| Compound | System | Method | Remark | Result |
|---|---|---|---|---|
| hydrogen-terminated Si(001)-2×1 surface with an in-plane strain of −3.0% | neutral N atom on Si's site, 2.22 nm² cell | RPBE//r2SCAN+rVV10 | r2SCAN+rVV10 missed its lab check | segregation energy from the ninth atomic layer to the top atomic layer, with that site's H gone to the gas as ½ H2 (negative if favourable) -1.46 eV |
| beta-Si3N4 | (Hf_Si–O_i) defect complex, in its lowest form at each charge | r²SCAN | not checked against measurements | lowest principal value of the force dipole tensor at defect charge q = 0 (positive when it dilates the crystal) 16.5 eV; intermediate principal elastic dipole component, charge 0 (sign convention: positive = expansive) 22.5 eV; P_1 in the 0 charge state (elastic dipole principal values ordered P_1 ≥ P_2 ≥ P_3, positive for dilatation of the crystal) 29.2 eV |
| 2H-stacked WSe2 (P63/mmc) in which phosphorus substitutes for 1% of the selenium atoms (impurity density 3.2×10²⁰ cm⁻³) | bulk layered crystal, periodic array of neutral dopants, at the undoped r2SCAN+rVV10 lattice, no spin-orbit coupling | TASK on r2SCAN+rVV10 geometries | the same calculation in HSE06 missed its lab check | calculated change in E_g with doping (host-like valence edge to host-like conduction edge) -0.057 eV |
| Be-doped AlSb (F-43m, 2.7×10²⁰ cm⁻³, 1.56% of Al sites substituted) | periodic array of neutral dopants, at the undoped r2SCAN+rVV10 lattice, no spin-orbit coupling | TASK on r2SCAN geometries | not checked against measurements | VBM shift upon doping, with host-core alignment 0.050 eV; Bloch character retained by the valence band edge 98 %; beryllium character of the valence band edge 0.4 %; doping-induced conduction band edge shift (aligned at the host cores) 0.029 eV; fraction of spectral weight preserved at the conduction band edge 100 %; Be character of the CBM 0.3 % |
| single chromium atom on the (0001) face of rhenium | - | transition-state theory on r2SCAN+rVV10 | this method missed its lab check on barriers; functionals disagree on its spin; only a scale, as the barrier is under 3 kT | single-path hopping rate in the most favourable direction at 100 °C 9.8e+10 s⁻¹; single-path hopping rate in the most favourable direction at 250 °C 2.3e+11 s⁻¹; single-path hopping rate in the most favourable direction at 400 °C 3.6e+11 s⁻¹ |
| amorphous Al2O3 on an amorphous InGa3Zn2O8 substrate | O atom (bonded to 1 H at 0.99 Å, 1 Al at 1.79 Å and 1 Ga at 2.04 Å; bonded to the added H; 0.8 Å into the amorphous InGa3Zn2O8 from the interface) at interstitial H (charge +1; 1.6 Å into the amorphous InGa3Zn2O8 from the interface) in a stack | HSE06 | one small model of the interface | net charge on O from ground-state IAO population analysis -0.77 e |
| 4H-SiC(0001):H (1 H per top Si) | band of the rock of CH3 bonded to N (mixed with the antisymmetric deformation of CH3 bonded to N; the highest in wavenumber of 3 such; 3 modes per cell) at the reacting site after the step Si-H* + Hf(NMe2)4 → Si-Hf(NMe2)3* + HNMe2, 1.0 nm² cell | rev-vdW-DF2 | not checked against measurements; the product may have lower forms | out-of-plane IR intensity per cell 5.3 km/mol |
| reaction SiH2I2* → SiH2I* + I* on Si-terminated PtSi(011) (axes b < a < c) precovered with 6.3 I per nm² | 1.58 nm² cell | harmonic transition-state theory on r2SCAN+rVV10//rev-vdW-DF2 | the same calculation in rev-vdW-DF2 missed its lab check on clean surfaces' barriers; the barrier may be too high, as the path starts above the reactants' lowest state; the layer rearranges into a higher form than its reference, and a lower one may exist | common logarithm of the reaction probability per surface collision from the gas phase at 300 °C, layer blocking not included -16.7 |
| the reaction SiH2I2* → SiHI2* + H* on Ni/Si-terminated NiSi(111) precovered with 1.3 iPr-amd per nm² | 1.54 nm² cell, iPr-amd: N,N'-diisopropylacetamidinate | harmonic transition-state theory on RPBE//rev-vdW-DF2 | an adsorbed state may be short-lived; the reactant is unbound in this method, so this means little | log10(k_f/s⁻¹) at 200 °C 1.8; log10(k_f/s⁻¹) at 300 °C 3.6; log10(k_f/s⁻¹) at 400 °C 4.9 |
| rhombohedral perovskite LaAlO3 | Sb_Al, in its lowest form at each charge | r²SCAN | rough, as the host's stress is far from linear; not checked against measurements | lowest eigenvalue of the elastic dipole tensor in charge state +2, with the Fermi level at the VBM (positive for lattice expansion) 14.1 eV; elastic dipole P_mid (intermediate eigenvalue, positive for outward expansion of the crystal), charge +2, E_F = VBM 15.2 eV; P_1 in the +2 charge state for E_F = E_v (elastic dipole principal values ordered P_1 ≥ P_2 ≥ P_3, positive for dilatation of the crystal) 15.2 eV |
| free-standing (001) slab of monoclinic (P21/c) Hf0.5Zr0.5O2 with 6 cation layers | Hf and Zr in alternate planes, 2×1 cell, bare, doped with 1 Sr for Hf and 1 O vacancy per 53 Å² cell, dopants in the outermost cation layer at the face with the lower vacuum level before doping | r2SCAN+rVV10 | not checked against measurements; includes a lasting rearrangement of the host | average change in bond vectors upon doping, cation layer 1 counted from the side whose vacuum level is higher before doping 0.01 Å; average change in bond vectors upon doping, cation layer 2 counted from the side whose vacuum level is higher before doping 0.02 Å; average change in bond vectors upon doping, cation layer 3 counted from the side whose vacuum level is higher before doping 0.03 Å; average change in bond vectors upon doping, cation layer 4 counted from the side whose vacuum level is higher before doping 0.06 Å; average change in bond vectors upon doping, cation layer 5 counted from the side whose vacuum level is higher before doping 0.18 Å; average change in bond vectors upon doping, cation layer 6 counted from the side whose vacuum level is higher before doping 0.71 Å |
| the reaction Zr(CH3O)(MeCp)(CH3)* → Zr(MeCp)(CH3)* + CH3O* on Si-terminated ZrSi2(021) (axes c < a < b) | - | rev-vdW-DF2 | this method missed its lab check | transition-state energy relative to the adsorbed reactant 0.74 eV |
| amorphous HfOF2 (a-HfOF2) | reaction HfH3* + F* + SiH4(g) → HfH4* + SiH3F(g) at a top Hf atom (originally bonded to 6 F), 1.39 nm² cell | ωB97M-V//r2SCAN+rVV10 | not checked against measurements; one site of one small amorphous model | ΔE_uptake of the ligand 0.71 eV |
| bare Co(0001) | reaction CoCp2 → Co(C5H5)* + C5H5* (dissociative adsorption), 0.84 nm² cell | r2SCAN+rVV10 | - | ZPE contribution to the adsorption energy of the precursor state before reaction 0.00 eV; zero-point vibrational energy (ZPVE) correction to the reaction energy of the product relative to the separated reactants -0.05 eV |
| an O vacancy with added H and F near the interface of orthorhombic Hf0.5Zr0.5O2(100) on amorphous SiO2 | 0.3 Å into the orthorhombic Hf0.5Zr0.5O2 from interface 1 | HISS | one site in one model; not checked against measurements | passivation reaction energy (negative if exothermic) exchanging atoms with H2 molecules and F2 molecules (Fermi level at mid-gap of orthorhombic Hf0.5Zr0.5O2) -4.37 eV; passivation reaction energy (negative if exothermic) from HF (Fermi level at mid-gap of orthorhombic Hf0.5Zr0.5O2) -1.33 eV |
| fluorinated monoclinic HfO2(-111), with 18.3 F per nm² | one impact of a neutral 25 eV Ar atom, incident at 55° from the normal, on a line that passes 1.85 Å from F 1.2 Å above the top and 0.91 Å from F 0.9 Å above the top, slab at 0 K, depths below the host's highest atom, negative above it | r2SCAN molecular dynamics | the total energy wasn't well conserved; one trajectory, not a mean | kinetic energy of the projectile at t = 1.2 fs 25.00 eV; kinetic energy of the projectile at t = 7.1 fs 24.99 eV; kinetic energy of the projectile at t = 13 fs 24.98 eV; kinetic energy of the projectile at t = 18.9 fs 24.96 eV; kinetic energy of the projectile at t = 24.8 fs 24.82 eV; kinetic energy of the projectile at t = 30.8 fs 24.14 eV |